Simulation summary

LDA gives K2Ag2TiSe4 in C222 (remark: doubtful: it includes the strain energy of another functional's geometry) an E_form of -0.88 eV per atom.
rev-vdW-DF2 predicts that K4H4Te3S in P1 (remark: doubtful: it includes the strain energy of another functional's geometry) has an E_form of -0.58 eV per atom.
GGA-PBEsol gives IrNiCu in I4mm an E_form of 0.11 eV per atom.
r²SCAN gives ordered In0.6Al0.4P0.6As0.4 in R3m an E_form of -0.47 eV per atom.
LDA gives Na3HgF6 in R3 (remark: doubtful: it includes the strain energy of another functional's geometry) an E_form of -2.22 eV per atom.
LDA predicts that V3PtN in Pm-3m has an E_form of -0.97 eV per atom.
GGA-PBEsol gives LuSc3Ti2Co6 in Cm an E_form of -0.35 eV per atom.
rVV10 gives BaBi2O4 in R-3m an E_form of -1.61 eV per atom.
SG4 predicts that WPt3 in Pmmm has an E_form of -0.26 eV per atom.
GGA-PBEsol predicts that ordered Sr1.5Ca0.5Mg in P4/mmm has an E_form of -0.04 eV per atom.
PET-OMAD-S (machine-learned potential) gives WV3C4 in Amm2 an E_form of 0.21 eV per atom.
HSE gives LiBaN in P4_2/mmc (remark: doubtful: it includes the strain energy of another functional's geometry) an E_form of -0.39 eV per atom.